With PBEsol on HSE06 geometries, we obtain for N on O's site with added H (charge +6; 4.6 Å into the amorphous In2O3 from the interface; nearest its centre are O at 1.5 Å, H at 1.7 Å and N at 1.7 Å) in a stack of amorphous In2O3 with an amorphous HfO2 overlayer (remark: atoms' shifts narrowly missed their lab check; one small model of the interface; includes a wider rearrangement of the stack; an unsure alignment; atoms move off their sites) an initial-state O 1s binding-energy shift caused by the defect (one atom 2.6 Å from the defect's centre) of 0.44 eV, an initial-state In 3d binding-energy shift caused by the defect (one atom 2.7 Å from the defect's centre) of 0.64 eV, an initial-state In 3d binding-energy shift caused by the defect (one atom 2.9 Å from the defect's centre) of 0.58 eV, an initial-state In 3d binding-energy shift caused by the defect (one atom 3.1 Å from the defect's centre) of 0.08 eV, an initial-state In 3d binding-energy shift caused by the defect (one atom 3.2 Å from the defect's centre) of 0.24 eV and an initial-state In 3d binding-energy shift caused by the defect (one atom 3.3 Å from the defect's centre) of 0.28 eV.
With PBEsol on HSE06 geometries, we obtain for interstitial O (charge +2; 6.2 Å into the amorphous InGaZnO4 from the interface; nearest its centre are O at 0.0 Å, O at 1.4 Å and Zn at 2.0 Å) in a stack of amorphous InGaZnO4 with an amorphous SiO2 overlayer (remark: atoms' shifts narrowly missed their lab check; one small model of the interface; includes a wider rearrangement of the stack; an unsure alignment; atoms move off their sites) an initial-state O 1s binding-energy shift caused by the defect (one atom 1.4 Å from the defect's centre) of 4.64 eV, an initial-state Zn 2p binding-energy shift caused by the defect (one atom 2.0 Å from the defect's centre) of 0.38 eV, an initial-state O 1s binding-energy shift caused by the defect (one atom 2.3 Å from the defect's centre) of 2.38 eV, an initial-state In 3d binding-energy shift caused by the defect (one atom 2.3 Å from the defect's centre) of 0.52 eV, an initial-state In 3d binding-energy shift caused by the defect (one atom 2.7 Å from the defect's centre) of 0.56 eV and an initial-state O 1s binding-energy shift caused by the defect (one atom 2.9 Å from the defect's centre) of 0.48 eV.
Calculations on an O vacancy with added F (charge 0; spin moment 1 μB; 2.1 Å into the amorphous Si4O5N2 from the interface; nearest its centre are Si at 0.5 Å, O at 1.4 Å and O at 1.5 Å) in a stack of Si4O5N2/Si(001) interface with PBEsol on HSE06 geometries (remark: atoms' shifts narrowly missed their lab check; one small model of the interface) yield an initial-state O 1s binding-energy shift caused by the defect (one atom 4.5 Å from the defect's centre) of -0.15 eV, an initial-state Si 2p binding-energy shift caused by the defect (one atom 4.6 Å from the defect's centre) of 0.10 eV, an initial-state O 1s binding-energy shift caused by the defect (one atom 5.0 Å from the defect's centre) of -0.03 eV, an initial-state Si 2p binding-energy shift caused by the defect (one atom 5.0 Å from the defect's centre) of 0.19 eV and an initial-state Si 2p binding-energy shift caused by the defect (one atom 5.1 Å from the defect's centre) of -0.03 eV.
With PBEsol on r²SCAN geometries, we obtain for Y on Hf's site (3.0 Å into the monoclinic HfO2(010) from the electrode's outer plane; nearest its centre are Y at 0.0 Å, O at 2.2 Å and O at 2.2 Å) in a stack of monoclinic HfO2(010) between Mo(110) electrodes with 5.6 more O per nm² (remark: atoms' shifts narrowly missed their lab check; one small model of the interface; atoms move off their sites) an initial-state O 1s binding-energy shift caused by the defect (one atom 2.2 Å from the defect's centre, the lower in value of 2 sorts there) of -0.29 eV, an initial-state O 1s binding-energy shift caused by the defect (one atom 2.2 Å from the defect's centre, the higher in value of 2 sorts there) of 0.01 eV, an initial-state O 1s binding-energy shift caused by the defect (one atom 2.3 Å from the defect's centre, the 3rd highest in value of 3 sorts there) of -0.34 eV, an initial-state O 1s binding-energy shift caused by the defect (one atom 2.3 Å from the defect's centre, the 2nd highest in value of 3 sorts there) of -0.19 eV, an initial-state O 1s binding-energy shift caused by the defect (mean over 2 atoms 2.3 Å from the defect's centre, the highest in value of 3 sorts there) of 0.06 eV and an initial-state Hf 4f binding-energy shift caused by the defect (one atom 3.4 Å from the defect's centre, the lower in value of 2 sorts there) of -0.11 eV.
Calculations on an O vacancy (charge +2; 4.6 Å into the amorphous SiO2 from the interface; nearest its centre are Si at 1.7 Å, O at 1.9 Å and O at 2.1 Å) in a stack of monoclinic HfO2(001) on amorphous SiO2 with PBEsol on HSE06 geometries (remark: atoms' shifts narrowly missed their lab check; one small model of the interface) yield an initial-state O 1s binding-energy shift caused by the defect (one atom 3.3 Å from the defect's centre, the lower in value of 2 sorts there) of 1.55 eV, an initial-state O 1s binding-energy shift caused by the defect (one atom 3.3 Å from the defect's centre, the higher in value of 2 sorts there) of 2.55 eV, an initial-state Si 2p binding-energy shift caused by the defect (one atom 3.4 Å from the defect's centre) of 1.01 eV, an initial-state Si 2p binding-energy shift caused by the defect (one atom 3.6 Å from the defect's centre) of 1.57 eV and an initial-state O 1s binding-energy shift caused by the defect (one atom 3.6 Å from the defect's centre) of 0.70 eV.
Calculations on interstitial H (charge -1; 1.2 Å into the amorphous SiO2 from the interface; nearest its centre are H at 0.0 Å, O at 1.0 Å and O at 1.5 Å) in a stack of 4H-SiC(1-100)/SiO2 interface structure with PBEsol on HSE06 geometries (remark: atoms' shifts narrowly missed their lab check; one small model of the interface; its carriers may lie in a trap of the stack's own; atoms move off their sites; the H stays a proton, with its electrons on the stack's own atoms) yield an initial-state O 1s binding-energy shift caused by the defect (one atom 3.1 Å from the defect's centre, the lower in value of 2 sorts there) of -0.69 eV, an initial-state O 1s binding-energy shift caused by the defect (one atom 3.1 Å from the defect's centre, the higher in value of 2 sorts there) of -0.32 eV, an initial-state O 1s binding-energy shift caused by the defect (one atom 3.3 Å from the defect's centre) of -0.93 eV and an initial-state Si 2p binding-energy shift caused by the defect (one atom 3.5 Å from the defect's centre) of -0.35 eV.
Calculations on an O vacancy (charge 0; 2.7 Å into the amorphous SiO2 from the interface; nearest its centre are Si at 1.2 Å, Si at 1.5 Å and O at 2.1 Å) in a stack of Si0.5Ge0.5(001)/SiO2 heterostructure with the Si0.5Ge0.5 epitaxially strained to Si with PBEsol on HSE06 geometries (remark: atoms' shifts narrowly missed their lab check; one small model of the interface; the alloy is an ordered stand-in) yield an initial-state O 1s binding-energy shift caused by the defect (one atom 2.5 Å from the defect's centre, the higher in value of 2 sorts there) of 0.01 eV, an initial-state O 1s binding-energy shift caused by the defect (one atom 2.6 Å from the defect's centre) of -0.04 eV, an initial-state O 1s binding-energy shift caused by the defect (one atom 3.2 Å from the defect's centre) of 0.06 eV, an initial-state Si 2p binding-energy shift caused by the defect (one atom 3.4 Å from the defect's centre) of 0.12 eV, an initial-state Si 2p binding-energy shift caused by the defect (one atom 3.7 Å from the defect's centre) of 0.05 eV and an initial-state O 1s binding-energy shift caused by the defect (one atom 3.7 Å from the defect's centre) of 0.01 eV.